First-principles data

NbTeOF7 in #8 by r2SCAN+rVV10 => magnetic moment per atom 0.00 μB per atom
BeGe4O9 in #6 by HSE06 hybrid DFT => magnetic moment per atom 0.00 μB per atom
Hg(NH2)Br in Pmma by rev-vdW-DF2 => magnetic moment per atom 0.00 μB per atom
Pt2NiSe3 in #135 by HSE06 hybrid DFT => magnetic moment per atom 0.00 μB per atom